compound	space group	method	average distance from Mn to its 14 nearest neighbors [angstrom]	average distance from Re to its 14 nearest neighbors [angstrom]
MnReFe4Al6	C2/m	DFT (PBEsol)	2.694	2.701